Calculated properties

Q: What does PET-OMat-S (machine-learned potential) give for substitutional Te on the I site (Te_{I}) (4-fold site) in monoclinic europium(II) iodide (on 1 of 16 sublattice sites)?
A: The substitution energy is 0.69 eV.

Task: estimate the SevenNet-l3i5 (machine-learned potential) result for substitutional Sb on the P site (Sb_{P}) (site 1 of 3) in AlB4P3As2 (space group R3m, rhombohedral) (on 1 of 12 sublattice sites).
Answer: substitution energy 1.43 eV

Q: What does r²SCAN give for substitutional W on the Ta site (W_{Ta}) in Ta2CSb2 (space group R-3m, rhombohedral) (on 1 of 14 sublattice sites) (remark: doubtful: it includes the strain energy of another functional's geometry)?
A: The substitution energy is 1.22 eV.

Task: estimate the r²SCAN result for Li substituting for Ag in AgCu7 (space group Cmmm) (1 in 4).
Answer: substitution energy -0.44 eV